{"compound": "MgHg4Te5", "space_group": "I-4m2", "method": "r2SCAN", "bulk elastic modulus [GPa]": 39}
{"compound": "Ta₄NbRe₃", "space_group": "Pmmm", "method": "r2SCAN", "bulk elastic modulus [GPa]": 268}
{"compound": "CoIr4", "space_group": "R-3m", "method": "r2SCAN", "bulk elastic modulus [GPa]": 337}
{"compound": "BiIn₁₁W₁₂O₄₈", "space_group": "Cmmm", "method": "r²SCAN+U", "bulk elastic modulus [GPa]": 210}
{"compound": "InGa₃N₄", "space_group": "Cm", "method": "r2SCAN", "bulk elastic modulus [GPa]": 177}
{"compound": "KNaGa₂O₄", "space_group": "I-4", "method": "r2SCAN", "bulk elastic modulus [GPa]": 69}
{"compound": "Ti4TcMn", "space_group": "Pmmn", "method": "r2SCAN", "bulk elastic modulus [GPa]": 118}
{"compound": "Tl₂Mn₃F₈", "space_group": "Cmmm", "method": "r²SCAN+U", "bulk elastic modulus [GPa]": 74}
{"compound": "MgGaAlTe₄", "space_group": "I-4", "method": "r2SCAN", "bulk elastic modulus [GPa]": 30}
{"compound": "M-yttrium tantalate", "method": "r2SCAN", "bulk elastic modulus [GPa]": 165}
{"compound": "Ba₄Mo₃O₁₀", "space_group": "I4/mmm", "method": "r²SCAN+U", "bulk elastic modulus [GPa]": 140}
{"compound": "Hf2Zn3", "space_group": "Cmcm", "method": "r2SCAN", "bulk elastic modulus [GPa]": 122}